DFT results

HSE06 run on cubic zirconia in Fm-3m, #225, (111) surface, O-terminated, with Zr beneath, from the bulk band edges finished: electron affinity (EA) = 2.84 eV [measured: ZrO2 (phase not stated): electron affinity 2.5 eV]
r²SCAN+U run on double perovskite Nd2CoMnO6, (10-1) surface, O-terminated, with O, O and Nd2CoMn beneath, from the bulk band edges (remark: 4f levels left out) finished: electron affinity (EA) = 3.98 eV
r2SCAN run on rubidium metavanadate (RbVO3) in Pbcm, #57, (010) surface, O-terminated, with Rb beneath, from the bulk band edges finished: electron affinity (EA) = 3.26 eV
HSE06 run on K1 Pr1 S2 in R-3m, #166, (10-11) surface, terminated by half a plane of K, with S beneath, from the bulk band edges (remark: 4f levels left out) finished: electron affinity (EA) = 2.11 eV
HSE06 run on Li1 O2 Tb1 in Pnma, #62, (100) surface, O-terminated, with Tb beneath, from the bulk band edges (remark: 4f levels left out) finished: electron affinity (EA) = 1.28 eV
HSE06 run on Be1 Cu2 Se4 Si1 in I-42m, #121, (101) surface, terminated by half a plane of Be, with Se beneath, from the bulk band edges finished: electron affinity (EA) = 4.16 eV
HSE06 run on Ca6 Se8 Zr1 in Fm-3m, #225, (210) surface, Se-terminated, with Ca2ZrSe2 beneath, from the bulk band edges finished: electron affinity (EA) = 3.29 eV
HSE06 run on Cd1 Mg4 S5 in P3m1, #156, (10-10) surface, Mg3Cd2S5-terminated, with Mg5S5 beneath, from the bulk band edges finished: electron affinity (EA) = 3.42 eV
r2SCAN run on gamma-copper molybdate, (010) surface, O-terminated, with MoO, Cu, O, O and O beneath, from the bulk band edges finished: electron affinity (EA) = 5.98 eV
r2SCAN run on BaCu2O3 in Cmmm, (111) surface, ending in O over Cu, from the bulk band edges finished: electron affinity (EA) = 3.30 eV
HSE06 run on wurtzite-stannite Cu2MgSiSe4, (110) surface, MgSe-terminated, with CuSe beneath, from the bulk band edges finished: electron affinity (EA) = 3.49 eV
r2SCAN run on Ag3 F12 Sb1 in P-1, #2, (110) surface, F-terminated, with F and 2 F beneath, from the bulk band edges finished: electron affinity (EA) = 8.13 eV